Calculated properties

[DFT-r2SCAN] GaPtRh (space group Pnma): mean Bader basin volume (Rh) = 15.1 Å³, mean Bader basin volume (Pt) = 17.7 Å³, mean Bader basin volume (Ga) = 10.2 Å³
[DFT-r2SCAN] GaMgSrBa (space group F-43m): mean Bader basin volume (Ba) = 32.1 Å³, mean Bader basin volume (Sr) = 24.0 Å³, mean Bader basin volume (Mg) = 37.0 Å³, mean Bader basin volume (Ga) = 46.0 Å³
[r2SCAN+rVV10] PaAcCa2Se6 (space group R3): mean Bader basin volume (Ca) = 14.2 Å³, mean Bader basin volume (Ac) = 26.7 Å³, mean Bader basin volume (Pa) = 20.3 Å³, mean Bader basin volume (Se) = 38.9 Å³
[r2SCAN+rVV10] Tl2NaSbS4 (space group Pmn2_1): mean Bader basin volume (Na) = 10.5 Å³, mean Bader basin volume (Tl) = 32.4 Å³, mean Bader basin volume (Sb) = 19.2 Å³, mean Bader basin volume (S) = 35.3 Å³